Computed values

When an O atom (bonded to 1 In and 2 Ga; 3.41 Å from the defect) at an O vacancy holding one H (charge -1; as H on metal; the missing O was bonded to 2 In and 1 Ga; nearest metals In at 1.9 Å, Ga at 1.9 Å, In at 2.4 Å, Zn at 2.6 Å and Zn at 3.3 Å) in amorphous In-Ga-Zn oxide (In:Ga:Zn = 2:1:3) is calculated with LAK on r2SCAN geometries (remark: such values missed their lab check; a learned potential made the glass; it may ionize in a larger cell; metals trap two of the electrons, and in HSE06 such forms are almost never as stable as charge +1), the ¹⁷O quadrupole coupling C_Q (eQV_zz/h) is 3.49 MHz.
We ran ωB97X-D3(BJ) on gaseous TeCl(NiPr2) (name: chloro(diisopropylamido)tellurium) and found that its stockholder (Hirshfeld) charge on Te is 0.24 e, its stockholder (Hirshfeld) charge on Cl is -0.21 e and its Hirshfeld charge of the NiPr₂ ligand is -0.03 e.
When the acid ionization [B(C₆H₅O₂)(OH)₂](aq) ⇌ H⁺(aq) + [B(C₆H₄O₂)(OH)₂]⁻(aq) (ligand, in any protonation state: catecholate) is calculated with DLPNO-CCSD(T)/CBS//B3LYP-D4 plus ωB97M-V/SMD solvation with no outer waters and a literature proton hydration energy (remark: the same calculation in ωB97M-V/SMD missed its lab check; the method's mean absolute error on like measurements is 4.4 log units), the acid dissociation constant (pKa) at 25 °C is 3.4.
We ran ωB97X-D3(BJ) on the gas-phase reaction of (acetylacetonato)(1,5-cyclooctadiene) complex Ir(acac)(cod) with H₂O₂ to form Ir(OOH)(cod) and enol acetylacetone (Hacac: acetylacetone (enol), acac: acetylacetonate, cod: 1,5-cyclooctadiene) and found that its entropy change from separated reactants to the transition state on the singlet potential energy surface at 298 K and 1 bar is -167.2 J/(mol K) and its ZPE correction to the singlet barrier height measured from the isolated reactants is 3.5 kJ mol⁻¹.
We ran r2SCAN+rVV10 on wurtzite AlN with Ga on 4.17% of the cation sites and Gd on 4.17% of the cation sites (stress-free, one quasi-random Al44Ga2Gd2N48 cell) (remark: not checked against measurements) and found that its unit-cell dimension a is 3.138 angstrom and its c is 5.019 angstrom.
We ran r2SCAN+rVV10 on a 6-atom Co cluster on the bare RuAl(110) surface (lowest form found, unreacted with the surface) (remark: this method missed its lab check; the program warned about an electronic state; the slab's magnetism may be an artefact; a cluster changed between flat and heaped in this method; the reference is hcp Co, though this method puts fcc lower) and found that its formation energy per atom with respect to bulk metal is 0.52 eV.
We ran r2SCAN on HSE06 geometries on Se on Si's site next to Sn on Si's site in diamond cubic Si in Fd-3m (charge +1, spin 1/2, about C3v symmetry, nucleus: Si with 4 Si at 2.36 Å, 5.81 Å from the atom with the most spin, mean of 6 alike) (remark: probably depends on the cell's size; the isotropic part lacks core polarization) and found that its ²⁹Si Fermi contact term is -16.3 MHz and its anisotropic part b of the silicon-29 hyperfine interaction (where A∥ = a + 2b) is -0.54 MHz.
When Ca_Al-Cuᵢ in sapphire (Al₂O₃) (charge -1, spin 1/2, about C3 symmetry, nucleus: Al with 3 O at 1.78 Å and 1 Cu at 2.14 Å, with the most spin) is calculated with DD-PBE0 on HSE06 geometries (remark: this charge is never the stable one), the ²⁷Al quadrupolar coupling constant is -14.6 MHz and the net spin within the atom's Voronoi cell is 0.314 electrons.
When F/Rh(100) (1.7 F atoms/nm², most stable site) is calculated with BEEF-vdW on rescaled rev-vdW-DF2 geometries (remark: the same calculation in rev-vdW-DF2 missed its lab check on pure metals), the binding energy of F with respect to gaseous HF less half a H₂ molecule, negative if exothermic is -0.17 eV.
When an ordered monolayer of the thiol C6H5F9S (R-SH → RS* + H*, R = 1H,1H,2H,2H-perfluorohexyl, H* on a surface anion) on clean rutile SnO₂(110) (2.33 molecules per nm², 1 per cell) is calculated with rev-vdW-DF2 (remark: this kind of calculation missed its lab check; sensitive to the slab's thickness; such tilts were far too large), the chain tilt θt away from the perpendicular to the surface is 60 deg.
We ran r2SCAN ΔSCF on r2SCAN+rVV10 geometries on a C atom (in C8H19O3Ti; bonded to 3 H and C; one of 6 alike) of the adsorbed product of the step O-Ti(OtBu)3* + H2O → O-Ti(OH)(OtBu)2* + tBuOH (earlier: Ti(OtBu)4 binds at O-H and loses OtBu as tBuOH) on hydroxylated (001) surface of anatase TiO₂ with 4.7 terminal OH groups per nm² (coverage 0.78 per nm²) (remark: not checked against measurements; the real surface's full reconstruction is left out; the product may have lower forms) and found that its core-level C 1s binding-energy shift (relative to C bonded to 3 H and C in gaseous Ti(OtBu)4) is 0.08 eV, its initial-state part of the C 1s shift (relative to C bonded to 3 H and C in gaseous Ti(OtBu)4) is 0.86 eV and its final-state (screening) part of the C 1s shift (relative to C bonded to 3 H and C in gaseous Ti(OtBu)4) is -0.78 eV.
We ran r2SCAN on r2SCAN+rVV10 geometries on reacted Si2Cl6 (split into Cl5Si2 (on Ge) and Cl (on Si)) on bare Si₀.₅Ge₀.₅(100) in the p(2×2) buckled-dimer reconstruction (coverage 0.82 per nm²) (remark: one random arrangement of the alloy; other products may be lower) and found that its vacuum-level shift upon adsorption (vs. the adsorbate-free surface) is -0.05 eV.
We ran harmonic transition-state theory on RPBE//rev-vdW-DF2 on CH₃OH(ads) → CH₃O(ads) + H(ads) on Ru(101̄5) with 1.2 nm⁻² of preadsorbed 2,4-dimethylpentadienyl (1.69 nm² cell, dmpd: 2,4-dimethylpentadienyl) and found that its log10 of the forward rate constant in s⁻¹ at 200 °C is 8.2, its log10 of the forward rate constant in s⁻¹ at 300 °C is 9.1, its log10 of the forward rate constant in s⁻¹ at 400 °C is 9.7 and its log10(k_rev/s⁻¹) at 300 °C, per site at unit coverages is 2.4.
When 2H-MoSe2 (P63/mmc) with C on 2.08% of the Se sites (6.7×10²⁰ cm⁻³) (bulk layered crystal, periodic array of neutral dopants, at the undoped r2SCAN+rVV10 lattice, no spin-orbit coupling) is calculated with LAK on r2SCAN+rVV10 geometries (remark: not checked against measurements), the EC at 0.25 of K→H minus E_CBM (undoped host) is 0.172 eV, the doped-minus-undoped energy of the conduction valley at 0.25 of the way from K to H relative to the conduction band edge is -0.024 eV, the energy separation of the K valence valley below the VBM in the pristine host is 0.313 eV and the Δ(E_VBM − E_K) of the valence valley at K on doping is -0.140 eV.
We ran hybrid DFT (HSE06) on a Mg_Si center in 3C-CSi (3C polytype, charge 0, spin 1, about C3v symmetry, nucleus: C with 3 Si at 1.84 to 1.86 Å and 1 Mg at 2.14 Å, with the most spin, mean of 3 alike) and found that its A(¹³C) principal value (smallest in magnitude) is 0.11 MHz, its intermediate-magnitude principal value of the ¹³C hyperfine tensor is -1.31 MHz, its largest-magnitude principal component of the carbon-13 HFC tensor is 60.8 MHz and its core spin-polarisation contribution to the ¹³C Fermi contact term is -24.2 MHz.
When Mo solute in hexagonal NbSi₂ in P6₂22, no. 180 (rich limits set by the pure elements or spontaneous vacancies, ignoring other compounds) is calculated with PBEsol on r2SCAN geometries (remark: not checked against measurements), the Nb-rich equilibrium activation enthalpy of interstitial diffusion, with its most stable site as the zero of energy is 5.19 eV and the Si-rich equilibrium activation enthalpy of interstitial diffusion, with its most stable site as the zero of energy is 7.16 eV.
When a t-phase (P42/nmc) HfO₂(100) capacitor with shorted top and bottom Rh(110) electrodes (8 cation planes thick, clamped to the polar phase's lattice, pseudocubic indices, fourfold axis in the plane along the polar phase's long axis, fcc Rh strained to fit the film, abrupt single-domain model) is calculated with r2SCAN+rVV10 (remark: the same calculation in HSE06 missed its lab check), the Schottky barrier for electrons, averaged over the two electrodes is 2.25 eV and the EF − E_VBM (mean of both interfaces) is 2.96 eV.
When the gas-phase dissociative electron attachment e⁻ + WCl5(NHtBu) → WCl4(NHtBu) + Cl⁻ is calculated with r2SCAN-D4//ωB97X-D3(BJ) (remark: not checked against measurements), the thermodynamic energy threshold E_thr at 0 K is -1.31 eV.
We ran transition-state theory on r2SCAN+rVV10 on the reaction Si-Si + HCl → Si-Cl + H-Si of one molecule with one Si-Si bond in amorphous SiOₓ with x = 1.5 (modelled as Si44O66) (at one 2.42 Å bond picked for a low product, with the attacked Si bonded to 2 O and 2 Si, and the leaving Si to 2 O and 2 Si at angles of 102°, 111° and 117° to the bond) (remark: not checked against measurements; the glass is a bond-switching model; other bonds change too; may be several orders of magnitude too high; the highest of 3 saddles; no tunnelling or back reaction) and found that its log₁₀ k (k in s⁻¹, from the reactant complex, 25 °C) is -16.2 and its log₁₀ of the pseudo-first-order rate constant per bond in s⁻¹, in equilibrium with gas at 1 bar and 25 °C is -20.2.
We ran DFT (r2SCAN) on Be_Al-Va_N in 2H-AlN (charge 0) (remark: such values missed their lab check, which had only other elements) and found that its initial-state chemical shift of the Al 2p binding energy with respect to the defect-free host, averaged over 3 atoms located 2.5 Å from the center of the defect is 0.47 eV, its Al 2p binding energy shift relative to defect-free bulk in the initial-state approximation (single atom 2.9 Å from the defect centre) is -0.02 eV, its Al 2p binding energy shift relative to defect-free bulk in the initial-state approximation (single atom 3.1 Å from the defect centre) is -0.04 eV, its initial-state chemical shift of the Al 2p binding energy with respect to the defect-free host, averaged over 2 atoms located 3.5 Å from the center of the defect is -0.09 eV and its initial-state chemical shift of the Al 2p binding energy with respect to the defect-free host, averaged over 2 atoms located 3.7 Å from the center of the defect is -0.08 eV.
We ran r2SCAN+rVV10 on the etch step (*Ge)(*GeH)GeF2 + HF(g) + HF(g) → (*Ge)GeF3 + *GeH2 + HF(g) (HF breaking the Ge-Ge chain bond, with a second HF as the proton's relay; once the site has reacted with 1 HF) on Ge(110) with a single hydrogen atom chemisorbed on each first-layer germanium atom (1.36 nm² cell) (remark: this method missed its lab check on barriers) and found that its activation barrier relative to the adsorbed reactants is 1.82 eV, its energy of the transition state with respect to the infinitely separated reactants is 0.92 eV and its reverse activation energy relative to the adsorbed products is 1.13 eV.
We ran DFT (PBEsol) on Si at the Σ5 (001) twist grain boundary in bcc W (one solute atom per 1.00 nm²) (remark: only its sign in r2SCAN was checked against measurements) and found that its Rice-Wang change in cleavage work per impurity atom (negative when embrittling), impurity at its minimum-energy site on either cleaved surface is -1.31 eV.
We ran ωB97M-V without VV10//ωB97X-D3(BJ) on gaseous Mn(CF3)(CO)4 (name: tetracarbonyl(trifluoromethyl)manganese) (remark: not checked against measurements) and found that its orientationally averaged static electronic polarizability is 15.2 Å³.
We ran r2SCAN+rVV10//rev-vdW-DF2 on BH₂ on Br-precovered Mo(321) (6.3 Br/nm²) (1.11 nm² cell) (remark: the same calculation in rev-vdW-DF2 missed its lab check on clean surfaces) and found that its formation energy w.r.t. BH₃(g) + H₂(g) is -2.39 eV and its coverage-induced change in adsorption energy from the clean surface (positive if weaker) is 0.57 eV.
We ran LAK on r2SCAN geometries on a Ga atom (with a share of the trapped electrons; neighbours O at 1.84, 1.96 and 2.15 Å; nearest metal In at 2.84 Å; 1.49 Å from the defect) at an O vacancy (charge 0; the missing O was bonded to 1 In and 2 Ga; nearest metals Ga at 1.5 Å, In at 1.9 Å, Ga at 2.4 Å, Ga at 3.3 Å and Ga at 3.7 Å) in a-In–Ga–Zn–O with cation ratio In:Ga:Zn = 2:3:1 (remark: such values missed their lab check; a learned potential made the glass) and found that its gallium-71 quadrupolar coupling C_Q is -36.6 MHz and its EFG tensor asymmetry is 0.83.
We ran hybrid DFT (HSE06) on Hf_La-Va_La in A-type La₂O₃ (in its lowest form at each charge) (remark: not checked against measurements) and found that its formation enthalpy change ΔHf of the defect (q = -2, EF = E_VBM) at -1.5% hydrostatic volumetric strain is 57 meV, its formation enthalpy change ΔHf of the defect (q = -2, EF = E_VBM) at +1.5% hydrostatic volumetric strain is -93 meV, its formation enthalpy change of the defect in charge state -2 with -2% equibiaxial strain in the (001) plane, Fermi energy at the valence-band edge is -179 meV, its formation enthalpy change of the defect in charge state -2 with +2% equibiaxial strain in the (001) plane, Fermi energy at the valence-band edge is -290 meV, its strain-induced shift in formation energy for the lowest-energy defect orientation, uniaxial stress along [100], -1% strain, q = -2, EF = E_VBM is -102 meV and its strain-induced shift in formation energy for the lowest-energy defect orientation, uniaxial stress along [100], +1% strain, q = -2, EF = E_VBM is -65 meV.
We ran LAK with a full core hole on r2SCAN geometries on an O atom (of a hydroxyl; neighbours In at 2.20 Å (which has 6 O), In at 2.20 Å (7 O), In at 2.48 Å (6 O); H at 0.989 Å; 0.99 Å from the defect) at interstitial H (charge +1; as a hydroxyl; nearest metals In at 2.5 Å, In at 2.6 Å, Ga at 2.6 Å, In at 3.0 Å and In at 3.3 Å) in amorphous In-Ga oxide (In:Ga = 2:1) (remark: such values missed their lab check; a learned potential made the glass) and found that its ΔE_onset (O K-edge XAS, relative to the same atom without the defect) is 2.05 eV and its O K-edge XAS centroid shift vs. the same atom in the defect-free structure is 0.78 eV.
When silver diffusing by the vacancy mechanism in orthorhombic CMo₂ in Pbcn, no. 60 (on Mo's site, paired with a vacancy of Mo, axes a < c < b) is calculated with HSE06 on r2SCAN geometries (remark: not checked against measurements; a hybrid on so coarse a k-mesh is unreliable in a metal; activation energies built on it missed their lab check), the migration barrier in all three dimensions is 3.29 eV.
When an intermediate of the gas-phase abstraction Ti(N(CH3)2)2Cl2 + H → Ti(N(CH3)2)2Cl + HCl (doublet, with both the old and the new bonds, off the path) is calculated with ωB97X-D3(BJ), the entropy with respect to the infinitely separated reactants (298 K, 1 bar) is -86.3 J/(mol K), the r(Cl–H) for the extra bond linking the two reactants is 1.89 angstrom, the Mayer bond order of the additional Cl–H bond between the two reactants is 0.21, the overall charge on the first reactant's atoms by Hirshfeld (stockholder) partitioning is -0.11 e and the net spin population on the first reactant fragment is 0.99.
We ran r2SCAN+rVV10 on a short-circuited Mo(110)/Hf₀.₅Zr₀.₅O₂(001)/Mo(110) capacitor with a polar Pca2_1 film (8 cation planes thick, ordered alloy, bcc Mo strained to fit the film, abrupt single-domain model, polarization counted from cubic fluorite, polarized from bottom to top, with one added H atom between cation planes 6 and 7 from the bottom, one per 79 Å², neutral cell, planes counted from the interface that the polarization points away from) (remark: not checked against measurements) and found that its N(EF) in cation plane 1 is 0.098 per eV per cation, its N(EF) in cation plane 2 is 0.0062 per eV per cation, its N(EF) in cation plane 3 is 0.00034 per eV per cation, its N(EF) in cation plane 4 is 3e-05 per eV per cation, its N(EF) in cation plane 5 is 5.4e-05 per eV per cation and its N(EF) in cation plane 6 is 0.00082 per eV per cation.
We ran r2SCAN ΔSCF on an O atom (neighbours Ga at 1.84 Å (which has 4 O), Zn at 1.90 Å (4 O), Zn at 1.91 Å (4 O); 3.25 Å from the defect) at an O vacancy (charge 0; the missing O was bonded to 2 In and 1 Ga; nearest metals In at 1.3 Å, In at 1.8 Å, Ga at 2.9 Å, Zn at 3.3 Å and Zn at 3.5 Å) in a-In–Ga–Zn–O with cation ratio In:Ga:Zn = 1:3:2 (remark: not checked against measurements; a learned potential made the glass) and found that its O 1s XPS binding energy shift vs. the mean over O atoms in the defect-free film is -0.09 eV.
When the elementary step Ti(CH₃)Cl₃* + AlCl₃* → Ti(CH₃)Cl₂* + AlCl₄* on Al-terminated Al₃Ti(110) is calculated with harmonic transition-state theory on rev-vdW-DF2 (remark: this method missed its lab check on barriers; further bonds break past the saddle), the log10 of the site-normalized forward rate constant in s⁻¹ at unit coverages, 200 °C is 4.0, the log10 of the site-normalized forward rate constant in s⁻¹ at unit coverages, 300 °C is 5.6, the log10 of the site-normalized forward rate constant in s⁻¹ at unit coverages, 400 °C is 6.6 and the log10(k_rev/s⁻¹) at 300 °C, per site at unit coverages is 11.4.